We ran r2SCAN+D3(BJ) on Pt5PdTe12 (space group #12) and found that its density of states within about 0.4 eV of the Fermi energy is 0.359 states/eV per atom. When a neutral vacant Ga site (site 3 of 4) in ordered GaTe0.25Se0.75 (space group #31) (32-atom cell, from the pure elements) is calculated with r2SCAN+D3(BJ) (remark: doubtful), the defect formation energy is 2.48 eV. When a neutral vacant O site in SrLa2RuO6 (space group #148) (30-atom cell) is calculated with DFT-PBEsol, the theoretical highest occupied to lowest unoccupied eigenvalue gap is 0.037 eV. We ran hybrid DFT (HSE06) on a (100) slab of ordered Cd0.8Hg0.2S0.2Se0.8 (space group #44) (8.6 Å film) and found that its theoretical band gap is 2.00 eV. We ran DFT (LDA) on Ag3Cu2Al3 (space group P3m1) and found that its theoretical band gap is 0.00 eV. When the (100) surface of MoNi4 (space group I4/m) (5.7 Å film) is calculated with hybrid DFT (HSE06), the work function is 4.77 eV. When a Sb-for-Te substitution (site 2 of 3) in ordered TiS0.5Te1.5 (space group #6) (1 in 12) is calculated with HSE06+D3(BJ) (remark: doubtful: it includes the strain energy of another functional's geometry), the energy of substitution is 1.12 eV. When a N-for-Se substitution (next to 1 Sb and 2 Y) in K2YSbSe4 (space group #10) (1 in 16) is calculated with HLE17 (remark: doubtful: the cells may differ in a second way, such as a distortion that only some of them made, so their differences needn't come from the stated change), the theoretical largest energy gap near the Fermi level is 2.017 eV. When the (11-20) surface of GeHfO3 (space group R3m) (11.5 Å film) is calculated with hybrid DFT (HSE06), the E_surf is 0.66 J m⁻². When β-lead(II) oxide (space group #57) is calculated with sX-LDA, the theoretical largest energy gap near the Fermi level is 2.675 eV and the theoretical highest occupied to lowest unoccupied eigenvalue gap is 2.675 eV. Measurements on it find a band gap of 2.7 eV (orthorhombic, indirect). When ordered Zr0.5Ti0.5SSe (space group #10) is calculated with vdW-DF2, the shear modulus (VRH average) is 18.55 GPa, the Young's modulus E in the Hill approximation is 46.40 GPa and the Hill-averaged Poisson ratio is 0.251. We ran PBEsol+DMFT on neutral antisite Ni on the P sublattice in MnNi5P (space group #123) (28-atom cell) and found that its largest lasting magnetic moment of any d shell in the paramagnetic regime is 3.511 μ_B and its highest instantaneous on-site magnetic moment of the d electrons is 3.682 μ_B. We ran DFT-PBEsol on CsTl2NbSe4 (space group #121) and found that its ΔEf is -0.71 eV/atom. We ran DFT-PBEsol on a Sn-for-Al substitution (site 2 of 4) in Ti7Cu3Al4 (space group #99) (12.5% Sn) and found that its density of states within about 0.4 eV of the Fermi energy is 0.968 states/eV per atom. When MoReSn2S8 (space group #187) is calculated with HSE06+D3(BJ), the density of states within about 0.4 eV of the Fermi energy is 0.162 states/eV per atom. We ran DFT-PBEsol on Bi2PbSnO6 (space group #146) and found that its mean atomic volume is 15.7 A^3/atom. When a Bi-for-Sb substitution in Ca5Sb3 (space group #193) (1 in 12) is calculated with PET-MAD-S 1.6 (machine-learned potential), the energy of substitution is 0.45 eV. We ran r2SCAN+rVV10 on a (001) slab of Ca2SiO4 (dicalcium silicate) (space group #15) (5.9 Å film) and found that its ionization potential is 6.67 eV. When a Ni-for-Cu substitution in CuSbF6 (copper(I) hexafluoroantimonate) (space group #163) (1 in 6) is calculated with hybrid DFT (HSE06), the net spin magnetisation per cell is 1.988 μ_B and the largest atomic spin magnetic moment is 1.811 μ_B. When a Se-for-As substitution (site 2 of 5) in InAl5As5Sb (space group #6) (1 in 20) is calculated with DFT (LDA) (remark: doubtful: it includes the strain energy of another functional's geometry), the energy of substitution is 0.27 eV. When the (11-20) surface of CsMnBiCl6 (space group P312) (13.7 Å film) is calculated with AM05, the total magnetic moment per atom is 0.56 μB/atom. When a Si-for-As substitution in SrPd2SnAs (space group #67) (1 in 6) is calculated with DFT (r2SCAN), the density of states within about 0.4 eV of the Fermi energy is 0.459 states/eV per atom. We ran hybrid DFT (HSE06) on La6AlCrO2 (space group #225) and found that its density of states within about 0.4 eV of the Fermi energy is 0.660 states/eV per atom, its degree of spin polarisation around EF is -3.90 % and its largest atomic spin magnetic moment is 4.042 μ_B. We ran PET-OMat-S (machine-learned potential) on a neutral Cu interstitial in ordered Sn0.25Si0.75 (space group #8) (40-atom cell, Sn-rich) and found that its defect formation energy is 1.01 eV. We ran DFT-PBEsol on neutral antisite Y on the Zn sublattice in Y2FeZnC (space group #123) (30-atom cell, from the pure elements) and found that its defect formation energy is 2.23 eV. When a Ga-for-In substitution in rock-salt indium nitride (space group #225) (1 in 16) is calculated with r2SCAN+rVV10, the energy of substitution is 0.04 eV. We ran DFT (r2SCAN) on PtIn5 (space group #11) and found that its ΔEf is -0.25 eV/atom. We ran hybrid DFT (HSE06) on a (001) slab of K2NiF4-type distrontium ruthenate (6.3 Å film) and found that its theoretical band gap is 0.00 eV. We ran hybrid DFT (HSE06) on RbSbO2 (space group #15) and found that its theoretical band gap is 3.29 eV. When ReMoB4 (space group #8) is calculated with DFT (r2SCAN), the a is 5.206 Å, the b lattice parameter is 3.004 Å, the c lattice constant is 7.131 Å, the D_calc is 9.992 g cm⁻³, the average distance from each atom to its closest neighbor is 1.930 Å and the average distance d_avg from Re to the 10 nearest atoms is 2.329 Å. We ran r2SCAN+SOC on Fe substituting for Si in Mg2GeSiN4 (space group Pmn21) (1 in 4) and found that its net spin magnetisation per cell is 3.998 μ_B, its largest atomic spin magnetic moment is 3.208 μ_B and its maximum absolute site-resolved orbital moment m_orb is 0.004 μ_B. When AuSnSb (space group #198) is calculated with DFT-PBEsol, the softest optical mode frequency at q = 0 (negative if unstable) is 45.27 cm^-1.